Computed values

According to r2SCAN, LiNi₃ [P6₃/mmc, No. 194] has a volume of 10.6 Å³/atom.